Computed values

Q: What does harmonic phonons in HSE06 (as a correction to r²SCAN's) give for NbLi7O6 in P1 (element: Li)?
A: The HSE06 rms displacement of Li along one axis at 0 K is 0.0831 Å and the HSE06 rms displacement of Li along one axis at 298 K is 0.115 Å.